{"compound": "alpha-rhombohedral boron", "system": "Li interstitial defect, in the growth that favours it most", "method": "r2SCAN with HSE06 band edges", "remark": "further charges may be stable", "defect formation energy with EF halfway between the VBM and CBM [eV]": 1.46}
{"compound": "chalcopyrite beryllium silicon nitride", "system": "Si-on-N antisite defect", "method": "r2SCAN with HSE06 band edges", "zero-phonon transition energy for hole capture by the q = -1 defect [eV]": 3.80, "relaxation energy for hole capture in charge state -1 [eV]": 0.59, "average phonon energy ⟨ħω⟩ for hole trapping at a defect of charge -1 [meV]": 104, "lower-bound Huang-Rhys factor for capture of a hole by the defect with charge -1": 5.7, "classical hole capture barrier (q = -1) [eV]": 4.33, "luminescence band maximum for radiative capture of a hole by the defect with charge -1 [eV]": 3.21}
{"compound": "Mg₃WO₆", "space_group": "R3̄, rhombohedral", "system": "C at the O position, site 18f at 0.02 0.19 0.89", "method": "r2SCAN with HSE06 band edges", "remark": "further charges may be stable", "free-to-bound emission linewidth at 300 K (hole capture in charge state +1) [eV]": 0.82}
{"compound": "bismuth selenite (Bi₂(SeO₃)₃)", "space_group": "P2₁/c, monoclinic", "system": "(100) facet, O termination above Se, from the bulk band edges", "method": "HSE", "electron affinity χ [eV]": 2.6}